Computed values

crystal; symmetry; method; result
RbK3Pa2Se6; C2/m; r2SCAN+rVV10; mean electron mass 16.00 m_e
ScMgAgAl; F-43m; r2SCAN; "absorption of a small sphere in water (400 to 700 nm) 19 μm²/μm³; absorption of a small sphere in water (700 to 1350 nm) 6.0 μm²/μm³"
Ba2MgTaO6; Fm-3m; HSE06; calculated gap of one spin 6.17 eV
CoAlO3; R-3; r2SCAN+U; "elastic constant (C11) 478 GPa; elastic constant (C12) 165 GPa; elastic constant (C13) 158 GPa; elastic constant (C33) 447 GPa; elastic constant (C44) 177 GPa; elastic constant (C14) -1.3 GPa"